BaMg3HgTe5 in P213; r2SCAN+rVV10; magnetization M: 0.00 μB/atom
orthorhombic Ag1 Al3 P2 S2 in #26; r²SCAN; magnetization M: 0.00 μB/atom
monoclinic Ba2 Pd1 Si1 in #11; r²SCAN; magnetization M: 0.00 μB/atom
orthorhombic Ca1 Gd1 O8 Sc4 in #31; r²SCAN; magnetization M: 0.00 μB/atom
ilmenite-type lithium tantalate; r2SCAN+rVV10; magnetization M: 0.00 μB/atom
cubic Ir1 O6 Sr3 in #205; r2SCAN+rVV10; magnetization M: 0.00 μB/atom
tetragonal strontium orthogermanate in #139; r2SCAN+rVV10; magnetization M: 0.00 μB/atom
In6Ga7BiP14 in R3; r2SCANh; magnetization M: 0.00 μB/atom